Calculated properties

r2SCAN+rVV10 run on Nb₄WTe₂S₂ (space group Cm) finished: net magnetic moment μ = 0.00 μ_B/atom
r²SCAN run on LaAl₂Ge₂ (space group P3̄m1) finished: net magnetic moment μ = 0.00 μ_B/atom